Compound & Space group & System & Theory & Remark & Result \\
\hline
orthorhombic SrB₄S₇(100) slab & Pmn2₁ & BS₂-terminated, with S beneath, from the bulk band edges & r²SCAN & - & electron affinity χ 3.00 eV \\
cubic La₃Cu₃Sb₄ & I4̄3d & missing La atom (v_La), in the growth that favours it most & r2SCAN with HSE06 band edges & - & defect formation energy E^f for a mid-gap Fermi level 2.37 eV \\
monoclinic Zn₃Mo₂O₉ & P2₁/m & Cr at the Zn position (Cr_Zn), site 2a at 0 0 0 & r2SCAN with HSE06 band edges & further charges may be stable & (2+/+) level relative to the valence band maximum 0.62 eV; (2+/+) level's depth below the conduction band minimum 3.87 eV; (+/0) level relative to the valence band maximum 3.44 eV; (+/0) level's depth below the conduction band minimum 1.05 eV \\
orthorhombic ScInS₃ & Cmc2₁ & Mg at the Sc position (Mg_Sc), in the growth that favours it most & r2SCAN+rVV10 with HSE06 band edges & - & energy of formation for net charge +1 with the electron chemical potential at the VBM 1.11 eV; energy of formation for net charge 0 with the electron chemical potential at the VBM 1.18 eV; energy of formation for net charge -1 with the electron chemical potential at the VBM 1.42 eV \\
MgZn2Se3 & Cc & interstitial H & HSE06 & - & (+/−) level relative to the valence band maximum 1.68 eV; (+/−) level's depth below the conduction band minimum 1.11 eV \\
Cu₂ZnSn₀.₆₂₅Ge₀.₃₇₅S₄ & I4̄ & random alloy & r²SCAN & - & formation energy -0.57 eV per atom \\
trigonal Bi₂Se & P3̄m1 & neutral missing Se atom (v_Se), site 2c at 0 0 0.36, Se-rich & r2SCAN+rVV10 & - & unrelaxed formation energy E_f 1.29 eV \\
orthorhombic HgCd₂Te₂Se & Cmc2₁ & Te on the Se site (Te_Se), in the growth that favours it most & r2SCAN+rVV10 with HSE06 band edges & - & energy of formation for net charge 0 with the electron chemical potential at the VBM -0.09 eV \\
o-hafnium oxide & Pca2₁ & F at the O position paired with La at the Hf position (F_O–La_Hf) & PBE0 & the host may rearrange around F_O–La_Hf(+2); the host may rearrange around La_Hf(+1) & association energy for F_O⁺ + La_Hf⁺ ⇌ (F_O–La_Hf)²⁺ (energy cost of separating the pair) 0.10 eV \\
cubic ordered Hg₀.₂₅Cd₀.₇₅S & P4̄3m & S on the Hg site (S_Hg), in the growth that favours it most & r2SCAN+rVV10 with HSE06 band edges & - & defect formation energy E^f for a mid-gap Fermi level 2.06 eV \\
monoclinic Ag₂HgGeTe₃Se & Cm & missing Te atom (v_Te), site 2a at 0.67 0 0.21, in the growth that favours it most & r2SCAN+rVV10 with HSE06 band edges & further charges may be stable & energy of formation for net charge 0 with the electron chemical potential at the VBM 1.28 eV \\
m-zirconia & - & C at the O position paired with Sc at the Zr position (C_O–Sc_Zr) & PBE0 & - & (+/3−) level relative to the valence band maximum 3.70 eV \\